Calculated properties

ligand-exchange pathway from HfF4 + Si2H6 to HfHF3 + SiH3SiH2F in the gas phase by ωB97X-D3(BJ) => Hf-H distance (new bond in the first product) 1.85 Å, Hf-H Mayer bond order (new bond in the first product) 0.97, Hirshfeld charge on the Hf in the first product 0.96 e, Si-F distance (new bond in the second product) 1.61 Å, Si-F Mayer bond order (new bond in the second product) 1.06, Hirshfeld charge on the Si at the reaction site in the second product 0.33 e
ligand-exchange pathway from HfI4 + BH3 to HfHI3 + BH2I in the gas phase by ωB97X-D3(BJ) => Hf-H distance (new bond in the first product) 1.82 Å, Hf-H Mayer bond order (new bond in the first product) 0.99, Hirshfeld charge on the Hf in the first product 0.46 e, B-I distance (new bond in the second product) 2.10 Å, B-I Mayer bond order (new bond in the second product) 1.36, Hirshfeld charge on the B in the second product 0.12 e
gas-phase ligand exchange Hf(N(CH3)2)4 + AlH3 → HfH(N(CH3)2)3 + AlH2(N(CH3)2) by ωB97X-D3(BJ) => Hf-H distance (new bond in the first product) 1.90 Å, Hf-H Mayer bond order (new bond in the first product) 0.98, Hirshfeld charge on the Hf in the first product 0.61 e, Al-N distance (new bond in the second product) 1.77 Å, Al-N Mayer bond order (new bond in the second product) 1.20, Hirshfeld charge on the Al in the second product 0.49 e
gaseous HfHF3⁻, doublet, anion of: trifluorohydridohafnium by ωB97X-D3(BJ) => Hf-H distance 1.922 Å, shortest Hf-F distance (center to ligand) 1.966 Å, longest Hf-F distance (center to ligand) 1.982 Å, smallest F-Hf-F angle 97 degrees, largest F-Hf-F angle 160 degrees, smallest F-Hf-H angle 90 degrees
gaseous HfH4 by PBE0-D3(BJ) => Hf-H distance (centre to ligand) 1.832 Å, intrinsic atomic orbital charge on the central Hf 1.37 e, Bader charge on the central Hf 2.27 e
gaseous HfH3(SH)⁻, doublet, anion of: trihydrido(sulfanyl)hafnium by ωB97X-D3(BJ) => Hf-H distance (center to ligand) 1.927 Å, Hf-S distance 2.477 Å, smallest H-Hf-H angle 100 degrees, largest H-Hf-H angle 122 degrees, smallest H-Hf-S angle 105 degrees, largest H-Hf-S angle 128 degrees
gaseous HfH3Cl, name: chlorotrihydridohafnium by ωB97X-D3(BJ) => Hf-H distance (center to ligand) 1.844 Å, Hf-Cl distance 2.320 Å, Cl-Hf-H angle 110 degrees, H-Hf-H angle 109 degrees
ligand-exchange pathway from HfI4 + AlH3 to HfHI3 + AlH2I in the gas phase by ωB97X-D3(BJ) => Hf-H distance (new bond in the first product) 1.82 Å, Hf-H Mayer bond order (new bond in the first product) 0.99, Hirshfeld charge on the Hf in the first product 0.46 e, Al-I distance (new bond in the second product) 2.45 Å, Al-I Mayer bond order (new bond in the second product) 1.20, Hirshfeld charge on the Al in the second product 0.46 e
gaseous HfHCl3, name: trichlorohydridohafnium by ωB97X-D3(BJ) => Hf-H distance 1.825 Å, Hf-Cl distance (center to ligand) 2.317 Å, Cl-Hf-Cl angle 113 degrees, Cl-Hf-H angle 106 degrees